Computed values

crystal  system  functional  remark  result
aqueous-phase Si(CH3)3-OH  initial state, bond at the dash not yet attacked  B3LYP-D4/C-PCM  -  Si(central)–O(leaving) bond length 1.684 Å
amorphous InGaZnO4  O atom (bonded to 3 In and 1 Ga; 3.36 Å from the defect) at an O vacancy (charge +2; the missing O was bonded to 1 In, 1 Ga and 1 Zn; nearest metals In at 2.1 Å, Ga at 2.3 Å, Zn at 2.4 Å, In at 3.0 Å and In at 3.4 Å)  DFT (r2SCAN)  such values missed their lab check; a learned potential made the glass; the sign means little, as η is near 1  NQCC C_Q for ¹⁷O 3.65 MHz; EFG tensor asymmetry 0.92
amorphous oxide with a metal composition of In:Ga:Zn = 3:1:2  In atom (bonded to 6 O; 3.74 Å from the defect) at an O vacancy (charge 0; the missing O was bonded to 1 In, 2 Ga and 1 Zn; nearest metals In at 1.7 Å, Ga at 2.0 Å, Zn at 2.1 Å, Ga at 2.2 Å and In at 3.7 Å)  LAK on r2SCAN geometries  such values missed their lab check, which had only other elements; a learned potential made the glass; it may ionize in a larger cell; the sign means little, as η is near 1  indium-115 quadrupolar coupling C_Q 112 MHz
hydroxylated α-cristobalite SiO2(101) (single silanols, 4.9 OH/nm²)  C atom (in C10H24N3W; bonded to 3 H and N; one of 2 alike) of the adsorbed product of the step O-H* + W(NtBu)2(NMe2)2 → O-W(NtBu)2(NMe2)* + HNMe2, at a coverage of 0.61/nm²  PBEsol ΔSCF on r2SCAN+rVV10 geometries  its lab check passed, but had no case like this; the product may have lower forms  C 1s binding energy (referenced to the vacuum level of the adsorbate-free surface, calibrated to one measured line) 291.18 eV